corundum (Al₂O₃), substitutional rhenium impurity at the aluminum site, charge +4, atom: Re with 6 O at 1.82 to 1.94 Å, part of the defect by r2SCAN → ground-state Bader charge of Re 2.95 e
2H-MoS₂, selenium–rhenium defect pair (Se_{S}–Re_{Mo}), 2H polytype, at the measured lattice, charge -1, atom: Re with 5 S at 2.34 to 2.42 Å, 1 Se at 2.54 Å and 2 Mo at 2.95 to 2.99 Å, part of the defect by r2SCAN → ground-state Bader charge of Re 0.83 e